When perovskite CaTiO3 with 2 Nd for Ca and 2 Al for Ti in 8 formula units (one quasi-random cell, stress-free, space group Pm, pseudocubic axes a ≤ b ≤ c, single domain at 0 K and fixed strain) is calculated with r2SCAN+rVV10 with PBEsol's Born charges and ε∞ (remark: this method missed its lab check; the perovskite cell's tilts and polarity may come from its cation order; functionals disagree over twofold along one direction; the cell is polar, so this may be a frozen ferroelectric's response; r2SCAN+rVV10 overestimates undoped CaTiO3's permittivity), the average static dielectric constant is 123, the static dielectric constant ε_0 in the a direction is 215, the static relative permittivity along the b axis is 61.7 and the c-axis static dielectric constant is 92.9.
When rocksalt ZnO with 4 Zn replaced by Be in a supercell of 16 formula units (single stress-free SQS, space group P1, pseudocubic axes a ≤ b ≤ c, single-domain response at 0 K and constant strain) is calculated with LDA (remark: the same calculation in r2SCAN+rVV10 missed its lab check; the rock-salt cell is probably only metastable; the rock-salt cell is far from its ideal form; functionals give different forms of the rock-salt cell), the average static dielectric constant is 16.4, the static dielectric constant ε_0 in the a direction is 15.5, the static relative permittivity along the b axis is 14.4 and the c-axis static dielectric constant is 19.5.
When monoclinic (P21/c) Hf0.5Zr0.5O2 with Ca on 6.25% of the cation sites and Ta on 12.5% of the cation sites (stress-free, one quasi-random Hf13Zr13Ta4Ca2O64 cell) is calculated with HSE06, the ⟨ε^S⟩, static relative permittivity is 18.9, the smallest principal component of the clamped static dielectric tensor is 15.6, the intermediate principal value of the clamped static dielectric tensor is 19.7 and the highest principal static relative permittivity at constant strain is 21.5.
We ran r2SCAN+rVV10 on monoclinic P21/c Hf0.5Zr0.5O2 co-doped with Y (3.12%) and P (3.12%) on the cation sublattice (fully relaxed Hf15Zr15YPO64 supercell, one special quasi-random structure) and found that its ⟨ε^S⟩, static relative permittivity is 18.6, its smallest principal component of the clamped static dielectric tensor is 15.6, its intermediate principal value of the clamped static dielectric tensor is 19.4 and its highest principal static relative permittivity at constant strain is 20.7.
We ran PBEsol on tetragonal (P42/nmc) Hf0.5Zr0.5O2 with Se on 6.25% of the anion sites (stress-free, one quasi-random Hf16Zr16O60Se4 cell) (remark: the same calculation in r2SCAN+rVV10 missed its lab check; the tetragonal cell is distorted, and is tetragonal only on average; linear only in small fields) and found that its ⟨ε^S⟩, static relative permittivity is 43.0, its smallest principal component of the clamped static dielectric tensor is 22.4, its intermediate principal value of the clamped static dielectric tensor is 46.2 and its highest principal static relative permittivity at constant strain is 60.5.
We ran r2SCAN+rVV10 on tetragonal (P42/nmc) Hf0.5Zr0.5O2 with La on 12.5% of the cation sites, Ti on 6.25% of the cation sites and compensating vacancies on 3.12% of the O sites (stress-free, one quasi-random Hf13Zr13La4Ti2O62 cell) (remark: this method missed its lab check; the tetragonal cell is distorted, and is tetragonal only on average) and found that its ⟨ε^S⟩, static relative permittivity is 28.0, its smallest principal component of the clamped static dielectric tensor is 25.1, its intermediate principal value of the clamped static dielectric tensor is 27.8 and its highest principal static relative permittivity at constant strain is 31.0.
When Ba/Mo co-substituted Pca2₁ ZrO2 (Ba on 3.12% of cation sites, Mo on 3.12% of cation sites) (fully relaxed Zr30BaMoO64 supercell, one special quasi-random structure) is calculated with PBEsol, the ⟨ε^S⟩, static relative permittivity is 29.8, the static dielectric tensor component ε_11 at fixed strain, with 1 along the long axis a is 24.8, the strain-clamped static dielectric constant ε_bb is 32.8 and the static dielectric constant along the polar c axis at fixed strain is 31.8.
We ran PBEsol on Ca/Nb co-substituted Pca2₁ ZrO2 (Ca on 6.25% of cation sites, Nb on 12.5% of cation sites) (fully relaxed Zr26Nb4Ca2O64 supercell, one special quasi-random structure) and found that its ⟨ε^S⟩, static relative permittivity is 29.5, its static dielectric tensor component ε_11 at fixed strain, with 1 along the long axis a is 24.2, its strain-clamped static dielectric constant ε_bb is 34.3 and its static dielectric constant along the polar c axis at fixed strain is 30.0.
We ran r2SCAN on tetragonal ZrO2:Ba,Ta (P42/nmc, 6.25% Ba and 12.5% Ta relative to all cations) (fully relaxed Zr26Ta4Ba2O64 supercell, one special quasi-random structure) (remark: the same calculation in r2SCAN+rVV10 missed its lab check; the tetragonal cell is distorted, and is tetragonal only on average) and found that its ⟨ε^S⟩, static relative permittivity is 32.5, its smallest principal component of the clamped static dielectric tensor is 30.3, its intermediate principal value of the clamped static dielectric tensor is 32.4 and its highest principal static relative permittivity at constant strain is 34.9.
When monoclinic P21/c Hf0.5Zr0.5O2 co-doped with Mg (6.25%) and W (6.25%) on the cation sublattice (fully relaxed Hf14Zr14Mg2W2O64 supercell, one special quasi-random structure) is calculated with r2SCAN, the ⟨ε^S⟩, static relative permittivity is 20.0, the smallest principal component of the clamped static dielectric tensor is 16.3, the intermediate principal value of the clamped static dielectric tensor is 21.1 and the highest principal static relative permittivity at constant strain is 22.6.
When ZrO2 in the monoclinic P21/c structure, Mg content 3.12% of cation sites, oxygen-vacancy content 1.56% compensating and 3.12% uncompensated, per oxygen site (fully relaxed Zr31MgO61 supercell, one special quasi-random structure) is calculated with LDA (remark: not checked against measurements), the ⟨ε^S⟩, static relative permittivity is 19.8, the average high-frequency dielectric constant ε_∞ is 6.08, the smallest principal component of the clamped static dielectric tensor is 16.5, the intermediate principal value of the clamped static dielectric tensor is 20.7 and the highest principal static relative permittivity at constant strain is 22.1.
We ran PBEsol on (K,Ta)-substituted perovskite BaTiO3 with 2 K_Ba and 2 Ta_Ti in a 8-f.u. cell (single SQS supercell, relaxed to zero stress, Cm symmetry, pseudocubic lattice with a ≤ b ≤ c, monodomain at 0 K, strain clamped) (remark: the same calculation in r2SCAN+rVV10 missed its lab check; the cell is polar, so this may be a frozen ferroelectric's response) and found that its average static dielectric constant is 62.7, its static dielectric constant ε_0 in the a direction is 74.5, its static relative permittivity along the b axis is 74.5 and its c-axis static dielectric constant is 39.3.